Calculated properties

When a (3-2-12)-oriented Hf7N surface in R-3 is calculated with DFT (r2SCAN), the γ_surf is 1.72 J/m^2. When a (013)-oriented HfPtSi surface in Pnma is calculated with DFT-PBEsol, the γ_surf is 2.29 J/m^2. We ran DFT (r2SCAN) on a (131)-oriented Sc3Sb2Se surface in C2/m and found that its γ_surf is 0.51 J/m^2. When a (010)-oriented Zr3PtC surface in Pnma is calculated with r²SCAN+rVV10, the γ_surf is 2.40 J/m^2. When a (102)-oriented Ba5Bi2O2 surface in P4/mmm is calculated with DFT (r2SCAN) (remark: may be polar), the γ_surf is 0.55 J/m^2. When a (10-11)-oriented Hf3OsCu2 surface in P-3m1 is calculated with DFT (r2SCAN), the γ_surf is 2.10 J/m^2. We ran DFT (r2SCAN) on a (01-15)-oriented Zn2Al2O5 surface in R3m and found that its γ_surf is 1.28 J/m^2. When a (101)-oriented Ag2MgGeTe4 surface in I-4 is calculated with r²SCAN+rVV10 (remark: may be polar), the γ_surf is 0.44 J/m^2.